Within GFN1-xTB (tight binding), Ge5C3 (P3m1) is found to have a bulk modulus of 72 GPa.
Within MACE-MPA-0 (machine-learned potential), trigonal BaCd2PSb (P3m1) is found to have an arithmetic mean of the Voigt and Reuss shear moduli of 20.85 GPa, a Hill Young's modulus E_H of 53.98 GPa, an elastic constant C11 of 73.71 GPa, an elastic constant C12 of 32.55 GPa, an elastic constant C13 of 27.93 GPa and an elastic constant C33 of 70.22 GPa.
trigonal LaAgOSe (P3m1) was studied in GGA-PBEsol, where its V/N equals 22.8 Å³/atom.
Within LDA, tetragonal ZrCuSi2 (P4/nmm) (-3% biaxial strain in the (001) plane) is found to have a V/N of 14.4 Å³/atom.
Within rSCAN, LaNiInGa (Cmmm) is found to have a density of states within about 0.2 eV of the Fermi energy of 0.668 states/eV per atom.
Within GGA-PBEsol, monoclinic Zn2GeSiN4 (Pc) (+1.5% biaxial strain in the (010) plane) (remark: doubtful) is found to have a direction-averaged hole mass m_h (harmonic mean) of 0.683 m₀.
When KCl (Fm-3m) is measured, the formation enthalpy is -435.9 kJ/mol (sylvite, 298 K). B1 potassium chloride was studied in PBE+D3(BJ), where its formation energy from the elements equals -2.29 eV per atom.
tetragonal Ba2BiTaO6 (P4/mmm) (on the lattice of Sr2BiTaO6) was studied in GGA-PBE, where its mean distance to the closest neighbouring atom equals 2.250 angstrom and its ⟨d_NN⟩ (Ba site, 12-fold coordination) equals 3.028 angstrom.
Within SCAN, orthorhombic Si3GeSn2 (Imm2) is found to have a V/N of 24.9 Å³/atom.
Within GGA-PBE, cubic Ir3O4 (Fd-3m) is found to have a mass per unit volume of 12.24 g/cm^3, a mean distance to the closest neighbouring atom of 2.091 angstrom, a unit-cell parameter a of 8.858 angstrom and an average distance from the Ir site to its first coordination shell of 2.102 angstrom.
Within GGA-PBEsol, tetragonal LaAgTi2O6 (P4/mmm) is found to have a direction-averaged hole mass m_h (harmonic mean) of 1.431 m₀.
trigonal Mg4Se3Te (P3m1) was studied in r²SCAN, where its V/N equals 27.9 Å³/atom.